Randomly distributed substitutional Mg on Si sites in nickel monosilicide (Pnma) (Si-site fraction 24%, overall site fraction 12.0/100) was studied in DFT (PBEsol) (remark: a cell changed shape, which a film might not allow), where its typical spacing from one magnesium atom to the closest other magnesium atom equals 2.99 angstrom, its typical nearest-neighbor distance from Mg to Si equals 2.76 angstrom, its typical nearest-neighbor distance from Mg to Ni equals 2.44 angstrom, its typical spacing from one silicon atom to the closest other silicon atom equals 2.66 angstrom, its typical nearest-neighbor distance from Si to Ni equals 2.24 angstrom and its typical spacing from one nickel atom to the closest other nickel atom equals 2.53 angstrom.